Calculated properties

| Compound | Symmetry | System | Functional | Result |
|---|---|---|---|---|
| CaY2Te4 | Imma | at 300 K | r2SCAN+rVV10 | frequency ω at which the normalized cumulative κL of 100 nm grains reaches 50% 54 cm⁻¹; frequency ω at which the normalized cumulative κL of 100 nm grains reaches 90% 120 cm⁻¹ |
| AgCdInS3 | Cm | valence-band holes | HSE06 with spin–orbit coupling | absolute Seebeck coefficient S(T = 600 K) at doping level N = 1e+18 cm⁻³ 643 μV/K; absolute Seebeck coefficient S(T = 600 K) at doping level N = 1e+19 cm⁻³ 445 μV/K; absolute Seebeck coefficient S(T = 600 K) at doping level N = 1e+20 cm⁻³ 247 μV/K; absolute Seebeck coefficient S(T = 600 K) at doping level N = 1e+21 cm⁻³ 70 μV/K |
| CuAu-ordered Ga2AsP | P-4m2 | P 2p3/2 level | HSE06 | EB referred to the valence-band maximum (VBM) 128.19 eV |
| Ba4SeS3 | Cmmm | holes | r2SCAN with spin–orbit coupling | absolute Seebeck coefficient S(T = 900 K) at doping level N = 1e+18 cm⁻³ 785 μV/K; absolute Seebeck coefficient S(T = 900 K) at doping level N = 1e+19 cm⁻³ 586 μV/K; absolute Seebeck coefficient S(T = 900 K) at doping level N = 1e+20 cm⁻³ 390 μV/K; absolute Seebeck coefficient S(T = 900 K) at doping level N = 1e+21 cm⁻³ 206 μV/K |